Crystal  Space group  System  Theory  Result
ScGa2AlN4  Pmm2  +3% uniaxial strain along [100]  DFT-r2SCAN  volume per atom 12.0 Å3/atom
Ag2InGaSe4  I-42m  -  DFT-r2SCAN  ρ_calc 5.634 g/cm³; mean nearest-neighbour (NN) spacing 2.509 angstrom; lattice parameter a 5.789 angstrom; unit cell dimension c 12.60 angstrom; avg. NN distance at the Se site (4 neighbors) 2.585 angstrom
ScBiSb2Se2Te4  Pm  +1.5% biaxial strain in the (010) plane  r2SCAN+D3(BJ)  lattice parameter a 7.435 angstrom; b-axis lattice constant 4.129 angstrom; unit cell dimension c 10.62 angstrom; ρ_calc 6.117 g/cm³; mean nearest-neighbour (NN) spacing 2.854 angstrom; shortest Bi–X distance (X in the first shell) 2.973 angstrom
InAl2PAs2  I-4m2  at 2 GPa  PET-OMat-S (machine-learned potential)  direction-averaged lattice contribution to the thermal conductivity at room temperature 16.63 W/m·K; lattice thermal conductivity perpendicular to the c axis at room temperature 19.44 W/m·K; mean κ_lat of the monoisotopic crystal at room temperature 16.65 W/m·K